{"formula": "B2PSb", "sg": "R3m", "case": "arsenic-for-phosphorus substitution (AsP) (site 2 of 2), 1 in 18", "xc": "r2SCAN+SOC", "remark": "doubtful: it includes the strain energy of another functional's geometry", "energy of substitution [eV]": 0.36}
{"formula": "D022 VAl3", "sg": "I4/mmm", "case": "tantalum-for-aluminum substitution (Ta(Al)) (site 2 of 2), 1 in 27", "xc": "optB86b-vdW", "remark": "doubtful: it includes the strain energy of another functional's geometry", "energy of substitution [eV]": 1.59}
{"formula": "double perovskite Sr2AlNbO6", "case": "zirconium-for-niobium substitution (ZrNb), 1 in 4", "xc": "MS1", "remark": "doubtful: it includes the strain energy of another functional's geometry", "energy of substitution [eV]": 0.66}
{"formula": "MgLa2Pt3Sn4", "sg": "C222", "case": "gallium-for-tin substitution (GaSn) (site 3 of 3), 1 in 12", "xc": "DFT (r2SCAN)", "energy of substitution [eV]": 0.00}